| compound | space group | functional | B_0 [GPa] |
|---|---|---|---|
| C5H5NCl2 | #11 | r2SCAN+rVV10 | 15 |